First-principles data

Formula	Symmetry	Case	Theory	Remark	Result
monoclinic HfO₂	P2₁/c, No. 14	Y_Hf–Sc_Hf, in its lowest form at each charge	DD-r²SCAN	the pair may not be bound; not checked against measurements	lowest principal value of the elastic dipole (positive if it expands the crystal) (charge -2, Fermi level at the valence band top) 7.9 eV; middle principal value of the elastic dipole (positive if it expands the crystal) (charge -2, Fermi level at the valence band top) 9.2 eV; highest principal value of the elastic dipole (positive if it expands the crystal) (charge -2, Fermi level at the valence band top) 18.5 eV
GaN	-	Fᵢ–Ca_Ga, in its lowest form at each charge	DD-r²SCAN	not checked against measurements	lowest principal value of the elastic dipole (positive if it expands the crystal) (charge -2, Fermi level at the valence band top) 23.0 eV; middle principal value of the elastic dipole (positive if it expands the crystal) (charge -2, Fermi level at the valence band top) 24.5 eV; highest principal value of the elastic dipole (positive if it expands the crystal) (charge -2, Fermi level at the valence band top) 26.8 eV
rutile SnO₂	P4₂/mnm, No. 136	Cr_Sn center, in its lowest form at each charge	r2SCAN meta-GGA	the supercell may bias an open shell's anisotropy; not checked against measurements	lowest principal value of the elastic dipole (positive if it expands the crystal) (charge -1, Fermi level at the valence band top) -7.1 eV; middle principal value of the elastic dipole (positive if it expands the crystal) (charge -1, Fermi level at the valence band top) -5.5 eV; highest principal value of the elastic dipole (positive if it expands the crystal) (charge -1, Fermi level at the valence band top) -3.7 eV
HfZrO₄	Pc, No. 7	W_Hf–Sc_Hf, an ordered alloy, in its lowest form at each charge	HSE06 hybrid DFT	not checked against measurements	lowest principal value of the elastic dipole (positive if it expands the crystal) (charge +1, Fermi level at the valence band top) -9.8 eV; middle principal value of the elastic dipole (positive if it expands the crystal) (charge +1, Fermi level at the valence band top) -6.2 eV; highest principal value of the elastic dipole (positive if it expands the crystal) (charge +1, Fermi level at the valence band top) 0.0 eV
AlN	-	Hᵢ–Ca_Al, in its lowest form at each charge	DD-r²SCAN	not checked against measurements	lowest principal value of the elastic dipole (positive if it expands the crystal) (charge +1, Fermi level at the valence band top) 16.8 eV; middle principal value of the elastic dipole (positive if it expands the crystal) (charge +1, Fermi level at the valence band top) 17.2 eV; highest principal value of the elastic dipole (positive if it expands the crystal) (charge +1, Fermi level at the valence band top) 22.6 eV
zinc-blende GaAs	F-43m	Be on Ga's site next to interstitial Li, in its lowest form at each charge	r2SCAN meta-GGA	-	lowest principal value of the elastic dipole (positive if it expands the crystal) (charge 0) -2.8 eV; middle principal value of the elastic dipole (positive if it expands the crystal) (charge 0) -2.2 eV; highest principal value of the elastic dipole (positive if it expands the crystal) (charge 0) -2.2 eV
HfSiO₄	I4₁/amd, No. 141	vanadium replacing Hf, in its lowest form at each charge	DD-r²SCAN	the supercell may bias an open shell's anisotropy; not checked against measurements	lowest principal value of the elastic dipole (positive if it expands the crystal) (charge 0) -13.7 eV; middle principal value of the elastic dipole (positive if it expands the crystal) (charge 0) -11.6 eV; highest principal value of the elastic dipole (positive if it expands the crystal) (charge 0) -11.6 eV
diamond-cubic Ge	Fd-3m	N on Ge's site next to a vacancy of Ge, in its lowest form at each charge	HSE06 hybrid DFT	-	lowest principal value of the elastic dipole (positive if it expands the crystal) (charge -2, Fermi level at the valence band top) -25.3 eV; middle principal value of the elastic dipole (positive if it expands the crystal) (charge -2, Fermi level at the valence band top) -16.7 eV; highest principal value of the elastic dipole (positive if it expands the crystal) (charge -2, Fermi level at the valence band top) -4.3 eV
β-Ga2O3	C2/m	Ca on Ga's site next to Ti on Ga's site, in its lowest form at each charge	r2SCAN meta-GGA	not checked against measurements	lowest principal value of the elastic dipole (positive if it expands the crystal) (charge 0) 13.0 eV; middle principal value of the elastic dipole (positive if it expands the crystal) (charge 0) 14.8 eV; highest principal value of the elastic dipole (positive if it expands the crystal) (charge 0) 17.7 eV
alpha-Al2O3	R-3c	La on Al's site next to La on Al's site, in its lowest form at each charge	r2SCAN meta-GGA	the supercell may bias an open shell's anisotropy; not checked against measurements	lowest principal value of the elastic dipole (positive if it expands the crystal) (charge -1, Fermi level at the valence band top) 37.2 eV; middle principal value of the elastic dipole (positive if it expands the crystal) (charge -1, Fermi level at the valence band top) 73.0 eV; highest principal value of the elastic dipole (positive if it expands the crystal) (charge -1, Fermi level at the valence band top) 78.6 eV
monoclinic ZrO₂	P2₁/c, No. 14	Y_Zr–Mg_Zr, in its lowest form at each charge	r2SCAN meta-GGA	not checked against measurements	lowest principal value of the elastic dipole (positive if it expands the crystal) (charge -1, Fermi level at the valence band top) -0.4 eV; middle principal value of the elastic dipole (positive if it expands the crystal) (charge -1, Fermi level at the valence band top) 5.5 eV; highest principal value of the elastic dipole (positive if it expands the crystal) (charge -1, Fermi level at the valence band top) 16.4 eV
ZnO	-	Ir_Zn center, in its lowest form at each charge	DD-r²SCAN	not checked against measurements	lowest principal value of the elastic dipole (positive if it expands the crystal) (charge +2, Fermi level at the valence band top) 6.5 eV; middle principal value of the elastic dipole (positive if it expands the crystal) (charge +2, Fermi level at the valence band top) 10.3 eV; highest principal value of the elastic dipole (positive if it expands the crystal) (charge +2, Fermi level at the valence band top) 16.0 eV
cubic Y2O3	Ia-3	Al on Y's site next to Ge on Y's site, in its lowest form at each charge	r2SCAN meta-GGA	not checked against measurements	lowest principal value of the elastic dipole (positive if it expands the crystal) (charge -1, Fermi level at the valence band top) -10.4 eV; middle principal value of the elastic dipole (positive if it expands the crystal) (charge -1, Fermi level at the valence band top) -6.8 eV; highest principal value of the elastic dipole (positive if it expands the crystal) (charge -1, Fermi level at the valence band top) -4.2 eV
C	Fd3̄m, No. 227	Sn_C–B_C, in its lowest form at each charge	r2SCAN meta-GGA	the pair may not be bound	lowest principal value of the elastic dipole (positive if it expands the crystal) (charge -1, Fermi level at the valence band top) 52.0 eV; middle principal value of the elastic dipole (positive if it expands the crystal) (charge -1, Fermi level at the valence band top) 52.0 eV; highest principal value of the elastic dipole (positive if it expands the crystal) (charge -1, Fermi level at the valence band top) 52.9 eV
Si2N2O	Cmc21	N on O's site next to N on O's site, in its lowest form at each charge	DD-r²SCAN	not checked against measurements	lowest principal value of the elastic dipole (positive if it expands the crystal) (charge 0) 4.3 eV; middle principal value of the elastic dipole (positive if it expands the crystal) (charge 0) 6.3 eV; highest principal value of the elastic dipole (positive if it expands the crystal) (charge 0) 13.8 eV
4H-SiC	P6₃mc, No. 186	N_C–N_C, in its lowest form at each charge	HSE06 hybrid DFT	not checked against measurements	lowest principal value of the elastic dipole (positive if it expands the crystal) (charge 0) -8.2 eV; middle principal value of the elastic dipole (positive if it expands the crystal) (charge 0) -3.8 eV; highest principal value of the elastic dipole (positive if it expands the crystal) (charge 0) 8.9 eV